Cu2FeSnSe4 (space group I-42m)
functional: r²SCAN
cell volume per atom: 23.0 A^3/atom

Zn2SSe (space group P3m1), +4.5% biaxial strain in the (0001) plane
functional: HSE06@PBE
calculated minimum direct band gap: 2.353 eV

Ti2NbN3 (titanium niobium nitride) (space group C2/m), C2/m order with 50% unlike pairs
functional: LDA
lattice parameter a: 15.58 Å
b-axis lattice constant: 2.999 Å
c: 5.197 Å
crystallographic density Dx: 6.685 g cm⁻³
mean nearest-neighbour (NN) spacing: 2.098 Å
lattice parameter β (conventional cell): 109.4 degrees

Sr2Ga3Al5 (space group P2), at 3 GPa
functional: PBEsol
distance from Sr to its farthest first-shell neighbor: 3.530 Å
relative change in volume ΔV/V0: -4.589 %

Mg-Mn-Bi compound MgMnBi (space group F-43m)
functional: PET-OMat-S (machine-learned potential)
polycrystalline shear modulus in the Voigt-Reuss-Hill approximation: 8.65 GPa
modulus of elasticity (Hill average): 24.25 GPa
stiffness matrix element C11: 47.31 GPa
stiffness matrix element C12: 38.16 GPa
stiffness matrix element C44: 13.24 GPa
Poisson's ratio (Hill): 0.402

Sc2Bi2Te3 (scandium bismuth telluride) (space group R-3m)
functional: rev-vdW-DF2
E_form: -0.27 eV/atom

In4AlGaN3P3 (space group P3m1)
functional: LDA
E_form: -0.22 eV/atom

GeF2 (space group P2_12_12_1)
functional: LDA
hole effective mass (harmonic mean over directions): 2.893 m_e